When RbAg3Te2 [P-3m1] is calculated with r²SCAN, the total (electronic + ionic) dielectric constant is 7.
We ran r2SCAN+D4 on In2Al3As3P2 [R3m] (+1% biaxial strain in the (0001) plane) and found that its total (electronic + ionic) dielectric constant is 11.
We ran PBEsol on Y3ScO6 [No. 148] (-2% uniaxial strain parallel to [11-20]) and found that its total (electronic + ionic) dielectric constant is 14.
When GeO2 [No. 33] is calculated with PBEsol, the total (electronic + ionic) dielectric constant is 5. In the lab, GeO2 (phase not stated) shows a static permittivity of 7.44 (in the basal plane, 298 K, infrared).
We ran PBEsol on Al2GaN3 [No. 146] and found that its total (electronic + ionic) dielectric constant is 9.
We ran r2SCAN+D3(BJ) on ScAlBi2O6 [No. 8] and found that its total (electronic + ionic) dielectric constant is 24.
We ran PBEsol on PbZn2CdSe2Te2 [No. 8] and found that its total (electronic + ionic) dielectric constant is 27.
When SrTiF6 [No. 166] is calculated with r²SCAN, the total (electronic + ionic) dielectric constant is 14.
When K2HgSe [No. 225] is calculated with PBEsol, the total (electronic + ionic) dielectric constant is 19.
We ran r²SCAN on RbPbIrH6 [No. 156] (using the CsPbIrH6 cell parameters) and found that its total (electronic + ionic) dielectric constant is 19.
When Sb2O3 [Fdd2] is calculated with PBEsol, the total (electronic + ionic) dielectric constant is 6. Experimentally, Sb2O3 (senarmontite, Fd-3m) has a static permittivity of 12.8 (at 1.75-2 MHz).
We ran r²SCAN on CsInSe2 [No. 15] and found that its total (electronic + ionic) dielectric constant is 9.